Calculated properties

When a sheet of WMo2S4TeSe is calculated with PBE+rVV10L (remark: doubtful: it includes the strain energy of another functional's geometry), the mixing enthalpy ΔH_mix with respect to WMo2S4Se2 and WMo2S4Te2 in the same 2D structure is 6.933 meV per atom.
We ran PBEsol on a neutral Al-on-Ni antisite defect (site 1 of 2) in Co2Ni3Al5 (#65) (40-atom supercell, referenced to the pure elements) and found that its energy of formation is 1.68 eV.
When the (11-20) surface of RuIr (#166) (9.5 Å thick film) is calculated with PBEsol (remark: doubtful: it includes the strain energy of another functional's geometry), the surface energy is 3.41 J m-2.
When WVO4 (#65) is calculated with PBE, the magnetic moment is 0.36 μB per atom.
We ran SevenNet-l3i5 (machine-learned potential) on a neutral Mn vacancy in MnBi2Te4 (#166) (28-atom supercell, referenced to the pure elements) (remark: doubtful: it includes the strain energy of another functional's geometry) and found that its energy of formation is -0.01 eV.
We ran PBE+D3(BJ) on an ultrathin sheet of Mo2SSe3 (#11) (layer count 1) and found that its calculated band gap is 1.56 eV.
We ran PBEsol on TaNb4Ru5 (#12) and found that its density of states N(E) averaged over approximately EF ± 0.2 eV is 0.705 states/eV per atom.
When Na2LiGa3S3Se3 (#157) is calculated with PBE, the Hill-averaged shear modulus GH is 20.84 GPa, the VRH Young's modulus is 53.95 GPa, the frequency of the highest optical mode at Γ in the computed cell is 294.6 cm^-1, the alloy formation enthalpy from the P3m1 parent compounds LiGaSSe and NaGaSSe is 10.25 meV per atom, the isotropic Poisson ratio (VRH) is 0.294 and the longitudinal sound velocity vl (polycrystalline) is 4.175 km s⁻¹.
We ran PBE on Ag10P2S8ICl3 (#8) and found that its average distance d_avg from Cl to the 3 nearest atoms is 2.651 Å and its average distance d_avg from I to the 3 nearest atoms is 2.836 Å.
When a neutral Hf vacancy in HfSeTe (#156) (27-atom supercell, referenced to the pure elements) is calculated with r2SCAN+rVV10 (remark: doubtful: it includes the strain energy of another functional's geometry), the energy of formation is 5.29 eV.
We ran PBEsol on TiSO (#65) and found that its calculated density is 3.802 g/cm3, its mean distance to the closest neighbouring atom is 2.095 Å, its lattice parameter a is 6.546 Å, its b-axis lattice constant is 8.519 Å, its unit cell dimension c is 3.005 Å and its average distance d_avg from O to the 3 nearest atoms is 1.977 Å.
When the (11-20) surface of MgCdZn2S4 (P3m1) (9.9 Å film) is calculated with PBE, the surface energy is 0.37 J m-2.
When the (111) surface of W3Ag (#221) (9.2 Å thick film) is calculated with PBEsol, the calculated band gap is 0.00 eV.
When the (100) surface of copper diselenide (#58) (10.1 Å thick film) is calculated with PET-OMat-S (machine-learned potential), the surface energy is 0.39 J m-2.
When the (11-20) surface of Pb2SSe (R-3m) (8.6 Å film) is calculated with HSE06, the CBM depth below vacuum is 3.23 eV.
When the (100) surface of TiVGe2Si2 (C2) (4.2 Å film) is calculated with PBEsol, the WF is 4.45 eV.